| crystal | functional | remark | γ_surf [J/m²] |
|---|---|---|---|
| spinel cobalt chromite (311) surface | r2SCAN+U | may be polar | 1.99 |